Computed values

NiSi(010) surface step SiF3I(ad) → SiF3(ad) + I(ad) (Ni/Si-terminated, cell edges b < a < c) by rev-vdW-DF2 (remark: this method missed its lab check) => activation energy from the adsorbed reactant 0.26 eV, E_TS − E(gas-phase reactant) -0.14 eV
the reaction Ru(Cp)* → Ru* + (Cp)* on Ru(0001) by RPBE//rev-vdW-DF2 (remark: DFT didn't follow the whole path) => activation energy from the adsorbed reactant 1.57 eV
reaction Rh(acac)(CO)2* → Rh(CH3C(O)CHC(CH2)O)(CO)2* + H* on Rh(111) precovered with 10.2 O per nm², 1.57 nm² cell, acac: acetylacetonate by rev-vdW-DF2 (remark: this method missed its lab check on clean surfaces' barriers) => activation energy from the adsorbed reactant 1.53 eV, E_TS − E(gas-phase reactant) 0.44 eV
MoO(C2H5)F3* → MoOF3* + C2H5* on Mo(110) by optB88-vdW//rev-vdW-DF2 (remark: the same calculation in rev-vdW-DF2 missed its lab check) => activation energy from the adsorbed reactant 0.47 eV
surface reaction CH3CHOH_ads → CH3CHO_ads + H_ads on single-crystal W(110) by optB88-vdW//rev-vdW-DF2 (remark: the same calculation in rev-vdW-DF2 missed its lab check) => activation energy from the adsorbed reactant 0.62 eV
reaction HfBr* → Hf* + Br* on Si-terminated HfSi(210) (axes b < c < a) by r2SCAN+rVV10//rev-vdW-DF2 (remark: the same calculation in rev-vdW-DF2 missed its lab check; the top lies below the separated reactants or products) => activation energy from the adsorbed reactant 1.14 eV
surface reaction CH3C(O)CHC(O)CH2O_ads → CH3C(O)CHC(O)CHO_ads + H_ads on single-crystal Cu(111) by rev-vdW-DF2 (remark: this method missed its lab check) => activation energy from the adsorbed reactant 0.88 eV
surface reaction CH3CNHCH2_ads → CH3CNHCH_ads + H_ads on single-crystal Ir(111) by RPBE//rev-vdW-DF2 => activation energy from the adsorbed reactant 0.61 eV
reaction Al(C2H5)2(Cp)* → Al(C2H5)(Cp)* + C2H5* on Al/Rh-terminated RhAl(110) by RPBE//rev-vdW-DF2 => activation energy from the adsorbed reactant 0.24 eV, E_TS − E(gas-phase reactant) -0.22 eV
the reaction Ir(C2H4)(Cp)* → Ir(C2H4)* + (Cp)* on Al/Ir-terminated IrAl(110) by optB88-vdW//rev-vdW-DF2 (remark: the same calculation in rev-vdW-DF2 missed its lab check) => activation energy from the adsorbed reactant 0.77 eV
*Mo(NH)Br3 → *Mo(HBr)NBr2 on β-Mo2N(001) (Mo/N termination) by RPBE//rev-vdW-DF2 (remark: the program warned about an electronic state) => activation energy from the adsorbed reactant 2.14 eV
the reaction CNH2* → CNH* + H* on Si-terminated TiSi(210) (axes b < c < a) by RPBE//rev-vdW-DF2 => activation energy from the adsorbed reactant 1.15 eV
surface dissociation step CH2N* + * → HCN* + H* on Co/Si-terminated CoSi(100) by optB88-vdW//rev-vdW-DF2 (remark: the same calculation in rev-vdW-DF2 missed its lab check) => activation energy from the adsorbed reactant 1.01 eV
the reaction CH2CHCH* → CHCHCH* + H* on Si-terminated MnP-type RhSi(011) (axes b < a < c) by rev-vdW-DF2 (remark: this method missed its lab check) => activation energy from the adsorbed reactant 0.70 eV
reaction Ni(CO)4* → Ni(CO)3* + CO* on Al/Ni-terminated NiAl(110) precovered with 5.3 CH3 per nm², periodic surface cell of 0.94 square nanometres by r2SCAN+rVV10//rev-vdW-DF2 (remark: the same calculation in rev-vdW-DF2 missed its lab check on clean surfaces' barriers; the layer rearranges into a lower form than its reference; counts from the reactant's rearranged layer; the top may be too high, as its layer is in a higher form than the reactant's; the top lies below the separated reactants or products) => activation energy from the adsorbed reactant -0.03 eV
surface dissociation step NHNH* + * → NHN* + H* on N/Ti-terminated TiN(100) by r2SCAN+rVV10//rev-vdW-DF2 (remark: the same calculation in rev-vdW-DF2 missed its lab check) => activation energy from the adsorbed reactant 1.52 eV, E_TS − E(gas-phase reactant) -0.79 eV
the reaction SiI2CH2CHCH2* → SiICH2CHCH2* + I* on Ni-terminated δ-Ni2Si(100) (axes b < a < c) by rev-vdW-DF2 (remark: this method missed its lab check) => activation energy from the adsorbed reactant 0.01 eV
decomposition of adsorbed SiF3CH3 to adsorbed SiF2CH3 and adsorbed F on the silicon-terminated (10-11) face of hexagonal MoSi2 by RPBE//rev-vdW-DF2 => activation energy from the adsorbed reactant 1.43 eV, E_TS − E(gas-phase reactant) 1.52 eV
decomposition of surface-bound MoO(OH)Cl2 to surface-bound MoOCl2 and OH on silicon-terminated Mo3Si(110) by RPBE//rev-vdW-DF2 => activation energy from the adsorbed reactant 0.34 eV